Simulation summary

Ir2Ni4Ga2C in P4/mmm by SCAN+rVV10 (remark: doubtful: it includes the strain energy of another functional's geometry) => ΔHf -0.17 eV atom⁻¹
WCo2Ni in P4/mmm, uniaxial [001] strain of -1.2% by SevenNet-0 (machine-learned potential) => mean atomic volume 11.8 Å³ per atom
AgPbTeF in P4/nmm by BEEF-vdW => lowest zone-centre optic mode frequency (negative when imaginary) 23.16 cm^-1
Mn2CoAl in F-43m, +1.5% biaxial strain in the (110) plane, other dimensions held by N12 (remark: doubtful) => largest local spin magnetic moment μ_spin 2.223 μB, strain energy per atom 7.104 meV/atom, average in-plane stress (σxx + σyy)/2 (tensile > 0) 6.856 GPa